DFT results

Within r2SCAN meta-GGA, AgCu6Si (space group P-6m2) is found to have a phonon-limited basal-plane resistivity at 300 K of 9.960 μΩ·cm, a phonon contribution to the c-axis resistivity at 300 K of 5.403 μΩ·cm, a total EPC strength λ of 0.264 and an electron mean free path (EMFP) at 300 K of 16.30 nm.

MgCuInSn (space group P3m1) was studied in r2SCAN meta-GGA, where its phonon-limited basal-plane resistivity at 300 K equals 14.02 μΩ·cm, its phonon contribution to the c-axis resistivity at 300 K equals 15.85 μΩ·cm, its total EPC strength λ equals 0.384 and its electron mean free path (EMFP) at 300 K equals 12.59 nm.

Within r2SCAN meta-GGA, AuTiZr (space group I4mm) is found to have a phonon-limited basal-plane resistivity at 300 K of 25.28 μΩ·cm, a phonon contribution to the c-axis resistivity at 300 K of 31.53 μΩ·cm, a total EPC strength λ of 0.238 and an electron mean free path (EMFP) at 300 K of 8.266 nm.

IrPt (space group R3̄m) was studied in r2SCAN meta-GGA, where its phonon-limited basal-plane resistivity at 300 K equals 9.415 μΩ·cm, its phonon contribution to the c-axis resistivity at 300 K equals 7.791 μΩ·cm, its total EPC strength λ equals 0.504 and its electron mean free path (EMFP) at 300 K equals 5.423 nm.

Within r2SCAN meta-GGA, Ir2PdZn4 (space group I4/mmm) is found to have a phonon-limited basal-plane resistivity at 300 K of 5.550 μΩ·cm, a phonon contribution to the c-axis resistivity at 300 K of 12.04 μΩ·cm, a total EPC strength λ of 0.122 and an electron mean free path (EMFP) at 300 K of 33.68 nm.

CdHf (space group P4/nmm) was studied in r2SCAN meta-GGA, where its phonon-limited basal-plane resistivity at 300 K equals 15.47 μΩ·cm, its phonon contribution to the c-axis resistivity at 300 K equals 22.70 μΩ·cm, its total EPC strength λ equals 0.333 and its electron mean free path (EMFP) at 300 K equals 11.96 nm.

Measurements on unstrained Rh (Fm-3m) find a resistivity of 4.5 μΩ cm (273 to 373 K), a resistivity of 4.5 μΩ cm (electrical conductivity) and an electron–phonon coupling constant of 0.27 (empirical, from tunnelling, Tc and specific heat). Within DFT (PBEsol), Rh (space group P63/mmc) (-2% biaxial strain in the (0001) plane) is found to have a phonon-limited basal-plane resistivity at 300 K of 6.427 μΩ·cm, a phonon contribution to the c-axis resistivity at 300 K of 5.740 μΩ·cm, a total EPC strength λ of 0.382 and an electron mean free path (EMFP) at 300 K of 6.989 nm.

CaMg₆Sc (space group P6̄m2) was studied in r2SCAN meta-GGA, where its phonon-limited basal-plane resistivity at 300 K equals 16.74 μΩ·cm, its phonon contribution to the c-axis resistivity at 300 K equals 19.53 μΩ·cm, its total EPC strength λ equals 0.250 and its electron mean free path (EMFP) at 300 K equals 9.227 nm.

AlSc₃ (space group I4/mmm) was studied in DFT (PBEsol), where its phonon-limited basal-plane resistivity at 300 K equals 61.27 μΩ·cm, its phonon contribution to the c-axis resistivity at 300 K equals 39.21 μΩ·cm, its total EPC strength λ equals 0.388 and its electron mean free path (EMFP) at 300 K equals 3.209 nm.

Within r2SCAN meta-GGA, AgLaMg (space group I4/mmm) is found to have a phonon-limited basal-plane resistivity at 300 K of 81.21 μΩ·cm, a phonon contribution to the c-axis resistivity at 300 K of 67.74 μΩ·cm, a total EPC strength λ of 0.736 and an electron mean free path (EMFP) at 300 K of 2.550 nm.

CO₂V₆ (space group P3̄1m) (constrained to the Ti₆CO₂ lattice) was studied in r2SCAN meta-GGA (remark: doubtful), where its phonon-limited basal-plane resistivity at 300 K equals 206.4 μΩ·cm, its phonon contribution to the c-axis resistivity at 300 K equals 82.57 μΩ·cm, its total EPC strength λ equals 1.255 and its electron mean free path (EMFP) at 300 K equals 0.957 nm.

AsMo₃P₂ (space group P6̄m2) (constrained to the Ta₃AsP₂ lattice) was studied in r2SCAN meta-GGA, where its phonon-limited basal-plane resistivity at 300 K equals 21.15 μΩ·cm, its phonon contribution to the c-axis resistivity at 300 K equals 16.35 μΩ·cm, its total EPC strength λ equals 0.350 and its electron mean free path (EMFP) at 300 K equals 6.578 nm.

Within r2SCAN meta-GGA, AlMoTiW (space group P4mm) is found to have a phonon-limited basal-plane resistivity at 300 K of 20.15 μΩ·cm, a phonon contribution to the c-axis resistivity at 300 K of 59.26 μΩ·cm, a total EPC strength λ of 0.208 and an electron mean free path (EMFP) at 300 K of 7.641 nm.

CuHfP₂ (space group P4/nmm) was studied in r2SCAN meta-GGA, where its phonon-limited basal-plane resistivity at 300 K equals 19.06 μΩ·cm, its phonon contribution to the c-axis resistivity at 300 K equals 68.89 μΩ·cm, its total EPC strength λ equals 0.536 and its electron mean free path (EMFP) at 300 K equals 6.096 nm.

Within r2SCAN meta-GGA, Al₃MoSc₄ (space group I4/mmm) is found to have a phonon-limited basal-plane resistivity at 300 K of 33.12 μΩ·cm, a phonon contribution to the c-axis resistivity at 300 K of 31.64 μΩ·cm, a total EPC strength λ of 0.204 and an electron mean free path (EMFP) at 300 K of 8.456 nm.

Pt2Cu (space group I4/mmm) was studied in DFT (PBEsol), where its phonon-limited basal-plane resistivity at 300 K equals 9.590 μΩ·cm, its phonon contribution to the c-axis resistivity at 300 K equals 12.08 μΩ·cm, its total EPC strength λ equals 0.357 and its electron mean free path (EMFP) at 300 K equals 7.356 nm.

Within r2SCAN meta-GGA, CdPt₂Ru (space group P4/mmm) is found to have a phonon-limited basal-plane resistivity at 300 K of 15.46 μΩ·cm, a phonon contribution to the c-axis resistivity at 300 K of 38.72 μΩ·cm, a total EPC strength λ of 0.389 and an electron mean free path (EMFP) at 300 K of 6.419 nm.

Nb2AuC (space group P63/mmc) was studied in r2SCAN meta-GGA, where its phonon-limited basal-plane resistivity at 300 K equals 20.15 μΩ·cm, its phonon contribution to the c-axis resistivity at 300 K equals 21.11 μΩ·cm, its total EPC strength λ equals 0.504 and its electron mean free path (EMFP) at 300 K equals 5.567 nm.

Rh2PdAl (space group I4/mmm) (on the lattice of Rh2PdSn) was studied in DFT (PBEsol), where its phonon-limited basal-plane resistivity at 300 K equals 69.29 μΩ·cm, its phonon contribution to the c-axis resistivity at 300 K equals 83.08 μΩ·cm, its total EPC strength λ equals 0.872 and its electron mean free path (EMFP) at 300 K equals 1.780 nm.

Measurements on unstrained Al (Fm-3m) find a resistivity of 2.8 μΩ cm (bulk) and a resistivity of 2.6 μΩ cm (bulk). Measurements on unstrained Al (fcc, Fm-3m) find an electron–phonon coupling constant of 0.381 (tunnelling spectroscopy). alpha-aluminium (-1.2% uniaxial strain parallel to [111]) was studied in DFT (PBEsol), where its phonon-limited basal-plane resistivity at 300 K equals 2.310 μΩ·cm, its phonon contribution to the c-axis resistivity at 300 K equals 2.395 μΩ·cm, its total EPC strength λ equals 0.410 and its electron mean free path (EMFP) at 300 K equals 22.98 nm.

Within r2SCAN meta-GGA, Al₄CoCu (space group R3̄m) is found to have a phonon-limited basal-plane resistivity at 300 K of 8.656 μΩ·cm, a phonon contribution to the c-axis resistivity at 300 K of 12.64 μΩ·cm, a total EPC strength λ of 0.340 and an electron mean free path (EMFP) at 300 K of 10.80 nm.

Within DFT (PBEsol), NW₃ (space group P6₃22) (constrained to the Ti₃N lattice) is found to have a phonon-limited basal-plane resistivity at 300 K of 58.81 μΩ·cm, a phonon contribution to the c-axis resistivity at 300 K of 52.16 μΩ·cm, a total EPC strength λ of 0.882 and an electron mean free path (EMFP) at 300 K of 2.401 nm.

Be₂V (space group P6₃/mmc) (constrained to the Be₂Mo lattice) was studied in DFT (PBEsol), where its phonon-limited basal-plane resistivity at 300 K equals 47.31 μΩ·cm, its phonon contribution to the c-axis resistivity at 300 K equals 28.35 μΩ·cm, its total EPC strength λ equals 0.171 and its electron mean free path (EMFP) at 300 K equals 7.168 nm.

Within r2SCAN meta-GGA, NSnZr₂ (space group R3m) (constrained to the Ti₂SnN lattice) is found to have a phonon-limited basal-plane resistivity at 300 K of 7.259 μΩ·cm, a phonon contribution to the c-axis resistivity at 300 K of 31.04 μΩ·cm, a total EPC strength λ of 0.299 and an electron mean free path (EMFP) at 300 K of 13.71 nm.